Computed values

Within DFT-PBE, a two-dimensional crystal of WSSe is found to have a calculated Eg^dir of 1.698 eV.

Within PBE+D3(BJ), zinc-blende cadmium monosulfide is found to have a calculated Eg^dir of 1.117 eV. Experimentally, it has a band gap of 2.5 eV (cubic, direct).

CdZnTe₂ in P3m1 was studied in HSE06@PBE, where its calculated Eg^dir equals 1.533 eV.

GeC5Si2 in Cm (+2% uniaxial strain along [100]) was studied in HSE06@PBE, where its calculated Eg^dir equals 2.528 eV.